First-principles data

Within PBEsol, Ta3SiGe4 (P-43m, no. 215) (remark: doubtful: the cell and its end members may not have kept one structure) is found to have an energy of mixing from SiGe and TaGe in the F-43m structure of 94.77 meV/atom.
Within WC, TaSiGe2 (P-4m2, no. 115) (remark: doubtful: it includes the strain energy of another functional's geometry) is found to have an energy of mixing from SiGe and TaGe in the F-43m structure of 151.6 meV/atom.